First-principles data

| Crystal | Space group | Functional | Remark | E_f [eV atom⁻¹] |
|---|---|---|---|---|
| Sr2NaLaIr | P4/mmm | revTPSS | - | -0.10 |
| Y4C2SbP | P-6m2 | HSE06 | - | -0.84 |
| SrPb2SiCl2 | Immm | optB88-vdW | - | -1.04 |
| ZrNi4In | F-43m | r2SCAN+rVV10 | - | -0.40 |
| Cd2AgGaTe4 | I-42m | LDA | - | -0.26 |
| ZrSc3Mo6Cr2 | R3m | HSE06 | - | 0.24 |
| In6GaSb2As5 | R3m | GGA-PBEsol | - | -0.16 |
| BaCdGa3 | I-4m2 | AM05 | - | -0.41 |
| Pb4SnS4Se | R-3m | r2SCAN+rVV10+SOC | doubtful: it includes the strain energy of another functional's geometry | -0.57 |
| Zr6AlSn | P4/mmm | PET-OMAD-S (machine-learned potential) | - | -0.39 |
| AgCu5 | Cmmm | GGA-PBEsol | - | 0.06 |
| YGa3Al2 | P-3m1 | r²SCAN | - | -0.34 |
| Ga7P6Sb | R3m | r²SCAN | - | -0.44 |
| RuPdP | P4/nmm | GGA-PBEsol | - | -0.50 |
| YCu3Zn2 | Cmmm | LDA | doubtful: it includes the strain energy of another functional's geometry | -0.28 |
| RbNaAuAs | Ama2 | GGA-PBEsol | - | -0.41 |
| Sn4S2Se5Te | P3m1 | r2SCAN+rVV10 | - | -0.42 |
| IrWO4 | I41md | optB86b-vdW | doubtful: it includes the strain energy of another functional's geometry | -1.50 |
| CdSiN2 | R-3m | AM05 | - | 0.31 |
| RuCoNiAl3 | P4mm | LDA | - | -0.68 |
| Mg2AsPSe6 | R3 | MACE-MPA-0+D3(BJ) (machine-learned potential) | - | -0.58 |
| V2AlO | P63/mmc | HSE06 | doubtful: it includes the strain energy of another functional's geometry | -1.11 |
| Mg2Hg2SSeTe2 | Cmm2 | LDA | - | -0.61 |
| Ta2TiC3 | Immm | MACE-MPA-0 (machine-learned potential) | - | -0.78 |
| Li4CuNBr2 | Immm | LDA | doubtful: it includes the strain energy of another functional's geometry | -1.12 |
| Al2Ga2PAsSb2 | Amm2 | TM | doubtful: the cell isn't fully relaxed | -0.17 |
| RuRh3Al4 | P4/mmm | MACE-MPA-0 (machine-learned potential) | - | -1.02 |
| Y2ZnAlC | P4/mmm | PET-OMat-S (machine-learned potential) | - | -0.36 |
| HfTa2W3 | Amm2 | HSE06 | doubtful: it includes the strain energy of another functional's geometry | 0.07 |
| Na3Bi2SbTe6 | C2/m | GGA-PBEsol | doubtful: it relaxed to a cell whose proportions differ from the given one's by over 8% | -0.50 |
| TaNbO2I6 | Cm | MACE-MPA-0+D3(BJ) (machine-learned potential) | - | -1.41 |
| V2NP | P63/mmc | GGA-PBEsol | - | -1.04 |